Within HSE, anti-ReO3 Cu<sub>3</sub>N (+1.6% equibiaxial strain in (110), other strain components zero) is found to have a calculated smallest direct gap of 1.732 eV. When Cu3N (Pm-3m) is measured, the smallest direct gap is 2.22 eV (film, deposited at N2 flow ratio 0.7, 5.0 Pa, Tauc plot).